Simulation summary

Compound  Space group  System  Method  Lattice contribution to the thermal conductivity along a within one grain of size 100 nm [W/m-K]  Intragranular κ_lat along the b axis (grain size 100 nm) [W/m-K]  κ_L along c in a single 100 nm grain [W/m-K]
CaP2N4  Cc  temperature: 300 K  r²SCAN  4.5  3.9  5.8
SrMgNiF6  P-31c  temperature: 300 K  r2SCAN+U  3.6  3.6  2.9